First-principles data

| Crystal | System | Theory | Remark | min. Co-Si bond distance [angstrom] | Longest Co–Si bond length [angstrom] | Substrate–adsorbate bond distance d(Co–Al) [angstrom] |
|---|---|---|---|---|---|---|
| clean CoSi₂(111) with the surface stacking sequence Si/Co/Si | surface Co atom (bonded to 7 Si, and to Al of the adsorbate; 0.6 Å below the adsorbate-free surface's top heavy atom; one of 3 alike) beside reacted AlEt3 (split into C2H5Al (on Co and Si) and 2 × C2H5 (on Si)), coverage = 0.91/nm2 | r2SCAN+rVV10 | other products may be lower | 2.26 | 2.36 | 2.72 |